According to B3LYP-D4/C-PCM, the first transition state in the aqueous cleavage of the Si-O bond of Si(OH)F2-OSiH3 (a cluster model of SiO2) by H3PO4 (3 further explicit waters, etchant at 1 mol/L, associative path; at this point: Si-O forms) has a length of the Si–O bond to the leaving group of 1.617 Å, an unsigned wavenumber of the imaginary mode of 146 1/cm, a d(Si–O) of the forming bond of 2.228 Å and an angle θ between the incipient bond and the bond to the leaving group (LG) of 85 °.

At the B3LYP-D4/C-PCM level, the third intermediate in the aqueous cleavage of the Si-O bond of Si(OH)F2-OSiH3 (a cluster model of SiO2) by F⁻ with NH4⁺ (3 further explicit waters, etchant at 1 mol/L, its parts already together, associative path; at this point: adduct) shows a length of the Si–O bond to the leaving group of 2.011 Å.

According to B3LYP-D4/C-PCM, the second transition state in the aqueous cleavage of the Si-O bond of Si(OSiH3)2(OH)-OSiH3 (a cluster model of SiO2) by HF with acetic acid (3 further explicit waters, etchant at 1 mol/L, its parts already together, associative path; at this point: H transfer) has a length of the Si–O bond to the leaving group of 1.873 Å and an unsigned wavenumber of the imaginary mode of 350 1/cm.

At the B3LYP-D4/C-PCM level, the first transition state in the aqueous cleavage of the Si-O bond of Si(OH)3-OSi(OH)3 (a cluster model of SiO2) by HO2⁻ (keeping its O-O bond) (3 further explicit waters, etchant at 1 mol/L, associative path; at this point: Si-O forms and H transfer) shows a length of the Si–O bond to the leaving group of 1.633 Å, an unsigned wavenumber of the imaginary mode of 160 1/cm, a d(Si–O) of the forming bond of 2.380 Å and an angle θ between the incipient bond and the bond to the leaving group (LG) of 85 °.

According to B3LYP-D4/C-PCM, the first transition state in the aqueous cleavage of the Si-O bond of Si(OH)3-OSi(OH)3 (a cluster model of SiO2) by F⁻ (4 further explicit waters, etchant at 1 mol/L, associative path; at this point: Si-F forms) has a length of the Si–O bond to the leaving group of 1.631 Å, an unsigned wavenumber of the imaginary mode of 168 1/cm, a d(Si–F) of the forming bond of 2.156 Å and an angle θ between the incipient bond and the bond to the leaving group (LG) of 84 °.

At the B3LYP-D4/C-PCM level, the intermediate in the aqueous cleavage of the Si-O bond of Si(OH)2-O in the ring Si(OH)2O(SiH2O)3 (a cluster model of SiO2) by HF2⁻ (3 further explicit waters, etchant at 1 mol/L, associative path; at this point: adduct) shows a length of the Si–O bond to the leaving group of 1.684 Å, a d(Si–F) of the new bond of 1.779 Å and an angle between the newly formed bond and the leaving-group bond of 89 °.

According to B3LYP-D4/C-PCM, the initial intermediate in aqueous-phase Si–O bond breaking by H₂PO₄⁻ in the Si(OH)₂F–OSiH₃ cluster model of SiO₂ (3 further explicit waters, etchant at 1 mol/L, associative path; at this point: adduct) has a length of the Si–O bond to the leaving group of 1.660 Å.

According to B3LYP-D4/C-PCM, the intermediate in the aqueous cleavage of the Si-O bond of Si(CH3)3-OSi(OH)3 (a cluster model of a silylated oxide or low-k film) by H2O2 (keeping its O-O bond) (3 further explicit waters, etchant at 1 mol/L, associative path; at this point: adduct) has a length of the Si–O bond to the leaving group of 1.889 Å.